Simulation summary

## α-quartz SiO2 (space group P3221), B atom occupying a Si lattice site next to a S atom occupying an O lattice site, charge 0, spin 1/2, about C1 symmetry, nucleus: S with 1 Si at 2.09 Å, part of the defect and with the most spin
r2SCAN on HSE06 geometries results
quadrupole coupling eQVzz/h of ³³S: -41.4 MHz
net spin on the atom (in its Voronoi cell): 0.854 electrons